DFT results

With DFT (r2SCAN), we obtain for P diffusing interstitially in iridium oxide (P4_2/mnm) (at the highest saddle for diffusion in three dimensions, P next to 3 O) a shortest P-O distance of 1.55 Å, a distance of P from the nearest ideal O site of 1.51 Å and a length of P's hop of 1.65 Å.